{"compound": "polar tetragonal (P4mm) PbZr0.5Ti0.5O3(001) slab between the (001) faces of two short-circuited gold electrodes", "system": "16 cation planes thick, ending in (Zr,Ti)O2 below and PbO above, ordered alloy, fcc Au strained to fit the film, abrupt single-domain model, polarized toward the top interface, planes counted from the interface that the polarization points away from", "method": "r²SCAN+rVV10", "remark": "not checked against measurements", "electronic density of states D(E_F) in cation layer 13 [per eV per cation]": 0.00036, "electronic density of states D(E_F) in cation layer 14 [per eV per cation]": 0.0014, "electronic density of states D(E_F) in cation layer 15 [per eV per cation]": 0.0090, "electronic density of states D(E_F) in cation layer 16 [per eV per cation]": 0.056}
{"compound": "a shorted capacitor of tetragonal (P4mm) PbZr0.5Ti0.5O3 (001) between Ag(001) electrodes", "system": "16 cation planes thick, ending in (Zr,Ti)O2 below and PbO above, ordered alloy, fcc Ag strained to fit the film, single domain, polarized toward the top interface, planes counted from the interface that the polarization points away from", "method": "r²SCAN+rVV10", "remark": "not checked against measurements", "electronic density of states D(E_F) in cation layer 13 [per eV per cation]": 0.00069, "electronic density of states D(E_F) in cation layer 14 [per eV per cation]": 0.0023, "electronic density of states D(E_F) in cation layer 15 [per eV per cation]": 0.014, "electronic density of states D(E_F) in cation layer 16 [per eV per cation]": 0.089}